HSE06 hybrid DFT predicts that Ti_Si in zircon-type HfSiO4 (remark: a charge may not be stable; the carriers may be the host's own; this method missed its lab check) has a highest stable charge state of 2 e and a minimum stable charge q_min of -2 e.
DD-RSH-CAM gives Ga_Zr in zircon-type ZrSiO4 (remark: a further charge may be stable; this method missed its lab check) a highest stable charge state of 1 e.
DD-RSH-CAM predicts that Ge_Ga in cubic GaSb (remark: this method missed its lab check) has a highest stable charge state of 1 e and a minimum stable charge q_min of 0.00 e.
r2SCAN+rVV10 with HSE06 band edges gives Ba_Mo in 2H-MoS2 (remark: a charge may not be stable; a further charge may be stable) a highest stable charge state of 1 e and a minimum stable charge q_min of -2 e.
HSE06 hybrid DFT predicts that vanadium incorporated on the Si sublattice in alpha-Si3N4 (P31c) (6c Wyckoff site, 4 N neighbors, mean distance 1.74 Å) (remark: this method missed its lab check) has a highest stable charge state of 1 e.
HSE06 hybrid DFT gives Cl_i in B-Nb2O5 (C2/c) (remark: a lower state may be missing; a further charge may be stable; this method missed its lab check) a highest stable charge state of 5 e and a minimum stable charge q_min of -1 e.
HSE06 hybrid DFT predicts that Br_C in cubic diamond (C) has a highest stable charge state of 3 e and a minimum stable charge q_min of -1 e.
HSE06 hybrid DFT gives Gd_In in indium aluminum nitride (InAl7N8) (Cm) (alloy with an ordered atomic arrangement) a highest stable charge state of 1 e and a minimum stable charge q_min of 0.00 e.
HSE06 hybrid DFT predicts that Na_As in As2Se3 (C2/m) (at the 4i position with 3 Se nearest neighbours at 2.47 Å on average) (remark: a further charge may be stable; this method missed its lab check) has a highest stable charge state of 0.00 e and a minimum stable charge q_min of -2 e.
r2SCAN with HSE06 band edges predicts that interstitial Ag in zinc-blende GeSi (F-43m) (remark: a lower state may be missing) has a highest stable charge state of 1 e and a minimum stable charge q_min of 0.00 e.
r2SCAN with HSE06 band edges gives Ga on Si's site in diamond cubic Si (Fd-3m) (remark: this method missed its lab check) a highest stable charge state of 0.00 e and a minimum stable charge q_min of -1 e.
r2SCAN with HSE06 band edges gives C_i in GeSi3 (P-4m2) (alloy with an ordered atomic arrangement) (remark: a lower state may be missing; this method missed its lab check) a highest stable charge state of 1 e.
HSE06 hybrid DFT gives Na_Sb in rhombohedral Sb2Te3 (R-3m) (remark: a further charge may be stable; this method missed its lab check) a highest stable charge state of 0.00 e and a minimum stable charge q_min of -2 e.
r2SCAN with HSE06 band edges gives As_Sn in rutile SnO2 (remark: this method missed its lab check) a highest stable charge state of 1 e and a minimum stable charge q_min of 0.00 e.
r2SCAN with HSE06 band edges gives C_As in cubic BAs (F-43m) (remark: this method missed its lab check) a highest stable charge state of 0.00 e and a minimum stable charge q_min of -1 e.
r2SCAN+rVV10 with HSE06 band edges predicts that Ta_Hf in 1T-HfS2 (P-3m1) (remark: this method missed its lab check) has a highest stable charge state of 1 e and a minimum stable charge q_min of -1 e.